compound; space group; case; functional; remark; surface energy σ [J/m²]
Ga₄Al₂AsSb₅; C2; (100) slab, 6.4 Å thick film; r²SCAN+D3(BJ)-ATM; doubtful: it includes the strain energy of another functional's geometry; 0.76
VPd; Pnma; (100) slab, 9.2 Å thick film; PBEsol; -; 2.20
MnFe; P-6m2; (11-20) surface, 8.5 Å film; PBEsol; doubtful; 3.48
CaMgAuIn; Cmc2₁; (010) slab, 10.4 Å thick film; PBEsol; -; 0.78
LiBaGaP2; C2/m; (001) surface, 8.3 Å film; LDA; doubtful: it includes the strain energy of another functional's geometry; 0.59
La₅GaSe₄; I4/m; (100) slab, 9.6 Å thick film; r²SCAN+D4; doubtful: it includes the strain energy of another functional's geometry; 1.00
PdAu2; R-3m; (10-11) surface, 8.6 Å film; r²SCAN+SOC; doubtful: it includes the strain energy of another functional's geometry; 1.40
ScPd₂Ga; P6₃/mmc; (101̄0) slab, 11.1 Å thick film; r2SCAN; -; 1.75
Ag2Cu5; I4/mmm; (101) surface, 8.2 Å film; r2SCAN; -; 1.51
Fe₂Co₃Pd₃; P3m1; (112̄0) slab, 5.3 Å thick film; HSE06; doubtful: it includes the strain energy of another functional's geometry; 1.86
Na2ScO6I; R-3; (11-20) surface, 8.2 Å film; PBEsol; -; 1.39
CdZn₃S₄; R3m; (112̄0) slab, 7.7 Å thick film; HSE06; -; 0.37
La₅As₄S; I4/mmm; (110) slab, 6.1 Å thick film; r²SCAN+D4; -; 0.73
Ti4WCo3; P4/mmm; (110) surface, 10.7 Å film; BEEF-vdW; doubtful: it includes the strain energy of another functional's geometry; 2.17
UMn₄P₂; P4₂/mnm; (001) slab, 7.1 Å thick film; PBEsol+SOC; doubtful; 2.79
MnFe₃; P6₃/mmc; (0001) slab, 9.7 Å thick film; TM; doubtful: it includes the strain energy of another functional's geometry; 2.37
Ag₄Cu; Pmmm; (110) slab, 9.1 Å thick film; HSE06; doubtful: it includes the strain energy of another functional's geometry; 0.82
Sc₅AsSe₅; C2/m; (100) slab, 11.4 Å thick film; r2SCAN; -; 1.32
Ba6CaMg; I4/mmm; (100) surface, 15.9 Å film; PBEsol; -; 0.38
SrMgPd; Pnma; (100) slab, 7.5 Å thick film; PET-MAD-S 1.6 (machine-learned potential); -; 0.89
Sr₃IrN₃; P6₃/m; (0001) slab, 10.5 Å thick film; PET-MAD-S 1.6 (machine-learned potential); -; 0.71
ZnAlAsSe; R3m; (112̄0) slab, 6.0 Å thick film; r2SCAN; -; 0.68
Rh₃Cu; P6̄m2; (112̄0) slab, 5.3 Å thick film; r2SCAN; -; 2.46
MoRh₂Co; I4/mmm; (100) slab, 5.6 Å thick film; r2SCAN; -; 2.90
Cs₂KCrBr₆; Fm3̄m; (110) slab, 7.9 Å thick film; r²SCAN+rVV10; doubtful: it includes the strain energy of another functional's geometry; 0.23
Ti₂PdSi₂; P4/mbm; (100) slab, 6.2 Å thick film; r2SCAN; -; 2.12
alpha-PbCl2-type MnF₂; -; (010) slab, 10.5 Å thick film; N12; "not the ground state; doubtful: it includes the strain energy of another functional's geometry"; 0.10
MgY₂Au; P4/mmm; (110) slab, 7.8 Å thick film; r2SCAN; -; 1.07
ScZrN2; R-3m; (11-20) surface, 6.4 Å film; HSE12s; doubtful: it includes the strain energy of another functional's geometry; 3.13
BaDy₂NiO₅; Immm; (100) slab, 5.6 Å thick film; PBEsol; -; 1.34
Sc2InN3; Pmmn; (010) surface, 9.1 Å film; r²SCAN+D3(BJ)+SOC; -; 1.48
Mg₄Ir₂GeSi; P6̄m2; (112̄0) slab, 6.3 Å thick film; PBEsol; -; 1.40